formula  symmetry  system  method  remark  result
SnGa2Pt7(100)  I4/mmm  8.1 Å film  r2SCAN+SOC  -  E_vac − EF 5.0 eV
BiMg2PO6  Cmcm  -  MACE-MPA-0 (machine-learned potential)  -  formation energy from the elements -2.5 eV atom⁻¹
SrPuO4  R-3m  -  PBEsol+U  doubtful  density of states within about 0.4 eV of the Fermi energy 0.321 states/eV per atom; spin polarisation near the Fermi level 85.94 %
AlCuNi(010)  Cmcm  17.6 Å film  HSEsol  doubtful: it includes the strain energy of another functional's geometry  E_surf 2.2 J/m^2